Task: estimate the PBE+D3(BJ) result for Mo3NbS8 (Pm).
Answer: N(E) within ~0.4 eV of EF 0.398 states/eV per atom

Task: estimate the GGA-PBEsol result for Zn3Al2Ge3N8 (Cmm2) (+0.75% biaxial strain in the (001) plane).
Answer: N(E) within ~0.4 eV of EF 0.024 states/eV per atom, E_strain 0.800 meV/atom and mean biaxial stress (tension positive) 1.690 GPa

Task: estimate the PW91 result for VTi2WO8 (Pmmm) (under uniaxial strain of -1% in the [100] direction).
Answer: N(E) within ~0.4 eV of EF 0.470 states/eV per atom, spin polarization around the Fermi energy 55.70 %, largest local spin magnetic moment μ_spin 1.284 Bohr magnetons, E_strain 1.009 meV/atom and uniaxial stress (+ tensile, − compressive) -2.903 GPa

Q: What does r²SCAN give for alpha-VSr2O4 (I4/mmm)?
A: The N(E) within ~0.4 eV of EF is 0.267 states/eV per atom, the spin polarization around the Fermi energy is 95.87 % and the largest local spin magnetic moment μ_spin is 0.998 Bohr magnetons.

Q: What does r²SCAN give for Co6TiGe6 (P6/mmm)?
A: The N(E) within ~0.4 eV of EF is 0.626 states/eV per atom.

Q: What does SCAN give for HfAuGa (P-6m2)?
A: The N(E) within ~0.4 eV of EF is 0.429 states/eV per atom.

Task: estimate the GFN1-xTB (tight binding) result for W2MoReS8 (P3m1) (-2.4% biaxial strain in the (0001) plane) (remark: doubtful: it relaxed to a cell whose proportions differ from the given one's by over 8%).
Answer: N(E) within ~0.4 eV of EF 0.247 states/eV per atom, E_strain 13.90 meV/atom and mean biaxial stress (tension positive) -5.314 GPa

Q: What does r²SCAN give for CoNi3Si8 (Pm-3m) (+1% biaxial strain in the (001) plane, other dimensions held) (remark: doubtful)?
A: The N(E) within ~0.4 eV of EF is 0.149 states/eV per atom.

Task: estimate the GGA-PBE result for murdochite-type MnNi6O8 (under uniaxial strain of -0.5% in the [110] direction) (remark: not the ground state).
Answer: N(E) within ~0.4 eV of EF 0.482 states/eV per atom, spin polarization around the Fermi energy -12.96 %, largest local spin magnetic moment μ_spin 2.738 Bohr magnetons, E_strain 0.137 meV/atom and uniaxial stress (+ tensile, − compressive) -0.672 GPa

Task: estimate the r²SCAN result for La3Ti2AlO9 (P4/mmm).
Answer: N(E) within ~0.4 eV of EF 0.307 states/eV per atom

Task: estimate the PW91 result for Mo2RbO6 (Fd-3m).
Answer: N(E) within ~0.4 eV of EF 0.468 states/eV per atom

Q: What does r²SCAN give for Mo4ZrHfN6 (P312) (ε_biax = -0.5% in the (0001) plane)?
A: The N(E) within ~0.4 eV of EF is 0.296 states/eV per atom, the E_strain is 1.020 meV/atom and the mean biaxial stress (tension positive) is -3.119 GPa.

Q: What does GGA-PBEsol give for W2GeSiO8 (P3m1) (remark: doubtful)?
A: The N(E) within ~0.4 eV of EF is 0.270 states/eV per atom.

Q: What does GGA-PBE give for NiS (Cmc21)?
A: The N(E) within ~0.4 eV of EF is 1.067 states/eV per atom.

Q: What does RPBE give for Ti (Fm-3m)?
A: The N(E) within ~0.4 eV of EF is 1.679 states/eV per atom.

Task: estimate the GGA-PBE result for Ag2PbGeS4 (Aem2).
Answer: N(E) within ~0.4 eV of EF 0.123 states/eV per atom

Q: What does r2SCAN+D3(BJ) give for Sn2Te3S (Cm)?
A: The N(E) within ~0.4 eV of EF is 0.327 states/eV per atom.

Task: estimate the GGA-PBE result for Li6SiWS8 (P-42m).
Answer: N(E) within ~0.4 eV of EF 0.462 states/eV per atom

Q: What does WC give for PbSiCSn (P3m1) (in the GeSiCSn lattice)?
A: The N(E) within ~0.4 eV of EF is 0.345 states/eV per atom.

Task: estimate the GGA-PBEsol result for MoTiNb2O8 (Cm) (remark: not the ground state).
Answer: N(E) within ~0.4 eV of EF 0.392 states/eV per atom, spin polarization around the Fermi energy 5.10 % and largest local spin magnetic moment μ_spin 0.462 Bohr magnetons

Task: estimate the GGA-PBEsol result for SnTiSe4 (Imma).
Answer: N(E) within ~0.4 eV of EF 0.372 states/eV per atom

Q: What does GGA-PBEsol give for W2ZrN3 (C2/m)?
A: The N(E) within ~0.4 eV of EF is 0.517 states/eV per atom.

Task: estimate the DFT-LDA result for GaB5N4Sb2 (Amm2).
Answer: N(E) within ~0.4 eV of EF 0.307 states/eV per atom

Task: estimate the PBE+D3(BJ) result for Sn2WNbS8 (Cm) (under uniaxial strain of +2% in the [100] direction).
Answer: N(E) within ~0.4 eV of EF 0.364 states/eV per atom, E_strain 0.410 meV/atom and uniaxial stress (+ tensile, − compressive) 0.481 GPa